Computed values

BLYP gives the (110) surface of monoclinic Nb6C5 in C2/m (4.5 Å film) (remark: doubtful: it includes the strain energy of another functional's geometry) a surface energy of 2.31 J/m2.